Ba3TiO5 in I4/mcm was studied in GLLB-SC (remark: doubtful), where its m_h* (harmonic average over directions) equals 1.503 m_e.
Ge2O3 in P21/c was studied in GGA-PBEsol, where its m_h* (harmonic average over directions) equals 2.013 m_e.
Within GGA-PBEsol, a sheet of WTe2 (+3% uniaxial strain along a shortest lattice vector) is found to have a m_h* (harmonic average over directions) of 0.399 m_e, a strain energy of 8.344 meV/atom and a uniaxial membrane stress (negative in compression) of 2.454 N/m.
h-boron nitride was studied in GGA-PBE (remark: doubtful), where its m_h* (harmonic average over directions) equals 0.960 m_e.